crystal; case; functional; remark; quadrupole coupling C_Q of ⁶⁷Zn [MHz]; field-gradient asymmetry η
amorphous InGaZnO4 (cooled at 270 K/ps); "Zn atom (bonded to 3 O; to 4 O without the defect; 2.38 Å from the defect) at an O vacancy holding two H (charge +2; as one H on metal and a hydroxyl; the missing O was bonded to 1 In, 1 Ga and 2 Zn; nearest metals Ga at 1.8 Å, In at 2.1 Å, Zn at 2.4 Å, Zn at 2.5 Å and In at 3.5 Å)"; DFT (r2SCAN); "such values missed their lab check; a learned potential made the glass"; 44.6; 0.71